HSE06 run on wurtzite GaN in P63mc, Fe on Ga's site next to interstitial N, charge -1, spin 3/2, about Cs symmetry, nucleus: N with 1 N at 1.39 Å, 2 Ga at 1.86 to 2.03 Å and 1 Fe at 1.91 Å, part of the defect, 1.91 Å from the atom with the most spin, mean of 2 alike finished: principal ¹⁴N hyperfine value (smallest in size) = 3.06 MHz, principal ¹⁴N hyperfine value (middle in size) = 3.40 MHz, principal ¹⁴N hyperfine value (largest in size) = -5.77 MHz, core-polarization part of the isotropic ¹⁴N hyperfine coupling = 2.84 MHz
HSE06 run on sinoite (disilicon dinitride oxide), vanadium replacing Si, charge 0, spin 1/2, about C1 symmetry, nucleus: N with 2 Si at 1.71 to 1.72 Å and 1 V at 1.84 Å, 1.84 Å from the atom with the most spin finished: principal ¹⁴N hyperfine value (smallest in size) = -3.86 MHz, principal ¹⁴N hyperfine value (middle in size) = -6.60 MHz, principal ¹⁴N hyperfine value (largest in size) = -10.1 MHz, core-polarization part of the isotropic ¹⁴N hyperfine coupling = 1.16 MHz
HSE06 run on wurtzite aluminum nitride, complex formed by Be replacing Al and Sc replacing Al (BeAl–ScAl), charge +1, spin 1, about C1 symmetry, nucleus: N with 1 Be at 1.71 Å, 2 Al at 1.94 to 1.97 Å and 1 Sc at 2.14 Å, 3.23 Å from the atom with the most spin finished: principal ¹⁴N hyperfine value (smallest in size) = -2.25 MHz, principal ¹⁴N hyperfine value (middle in size) = -3.94 MHz, principal ¹⁴N hyperfine value (largest in size) = 44.1 MHz, core-polarization part of the isotropic ¹⁴N hyperfine coupling = -16.4 MHz
HSE06 run on α-quartz germania, complex formed by Al replacing Ge and N replacing O (AlGe–NO), charge 0, spin 1, about C1 symmetry, nucleus: N with 1 Ge at 1.88 Å and 1 Al at 1.97 Å, part of the defect and with the most spin finished: principal ¹⁴N hyperfine value (smallest in size) = -20.4 MHz, principal ¹⁴N hyperfine value (middle in size) = 45.4 MHz, principal ¹⁴N hyperfine value (largest in size) = 46.7 MHz, core-polarization part of the isotropic ¹⁴N hyperfine coupling = -44.4 MHz
HSE06 run on h-boron nitride, complex formed by C replacing B and Mg replacing B (CB–MgB), at the measured lattice, charge +1, spin 1/2, about C1 symmetry, nucleus: N with 3 B at 1.45 to 1.46 Å, 2.41 Å from the atom with the most spin finished: principal ¹⁴N hyperfine value (smallest in size) = 4.95 MHz, principal ¹⁴N hyperfine value (middle in size) = 5.11 MHz, principal ¹⁴N hyperfine value (largest in size) = 12.1 MHz, core-polarization part of the isotropic ¹⁴N hyperfine coupling = -2.14 MHz